DFT results

formula; symmetry; theory; remark; formation energy from the elements [eV/atom]; experimental value
TiV3Mo2C3; P3m1; optPBE-vdW; -; -0.44; -
HfSnSe4; P2/m; rVV10; -; -0.74; -
Ba2Ag2AsP; P-6m2; DFT-HSE06; -; -0.88; -
Hf3VAl2C2; P3m1; DFT-HSE06; -; -0.68; -
AlFBrI; R3m; r²SCAN+rVV10; doubtful: it includes the strain energy of another functional's geometry; -1.44; -
ordered CdS0.4Te0.6; I-4m2; DFT (LDA); -; -0.46; -
silver selenogallate; P-4m2; DFT-r2SCAN; -; -0.51; AgGaSe2 (I-42d): formation enthalpy = -239.4 kJ/mol (298 K, EMF)
CsKPb2O3; C2; MACE-MPA-0+D3(BJ) (machine-learned potential); -; -1.40; -